We ran GW (G₀W₀@r2SCAN) on TaAsO4 (space group I-4) (start: r²SCAN) and found that its calculated band gap is 5.73 eV.
We ran DD-RSH-CAM with spin-orbit coupling on Nb2O5 (space group Pbam) and found that its calculated band gap is 3.70 eV. Experimentally, Nb2O5 (U3O8 type) has a band gap of 3.3 eV.
When tetragonal PdF2 (palladium(II) fluoride) (space group #87) is calculated with HSE, the calculated band gap is 3.48 eV.
We ran HSE on orthorhombic SiC (silicon carbide) (space group #36) and found that its calculated band gap is 3.24 eV. Experimentally, SiC (hexagonal, P63mc) has a band gap of 2.99 eV (indirect).